crystal	case	method	remark	lower limit of log10 of the uptake rate on Mo(110) over that on Si3N4 (150 °C)	lower limit of log10 of the uptake rate on Mo(110) over that on Si3N4 (250 °C)	lower limit of log10 of the uptake rate on Mo(110) over that on Si3N4 (350 °C)	upper limit of log10 of the uptake rate on Mo(110) over that on Si3N4 (150 °C)	upper limit of log10 of the uptake rate on Mo(110) over that on Si3N4 (250 °C)	upper limit of log10 of the uptake rate on Mo(110) over that on Si3N4 (350 °C)
clean Mo(110) vs. a-Si<sub>3</sub>N<sub>4</sub> bearing 4.3 NH<sub>2</sub>/nm² and 4.3 NH/nm²	initial uptake of Mo(CO)6 after the inhibitor acetylacetone (enol) (100 Pa; a full layer wherever it stays), precursor gas at 10 Pa	transition-state theory on r2SCAN+rVV10 (no better than guessing on published processes)	this method missed its lab check on sticking probabilities; first steps on ideal surfaces, not a film's selectivity; one patch of a glass that a learned potential made; the limits are for a further step that takes 1 s or no time; the slab has a lower form; this approach missed its lab check on selectivity; uptake on Mo(110) is rough	-14.0	-14.2	-12.6	-5.9	-5.4	-5.1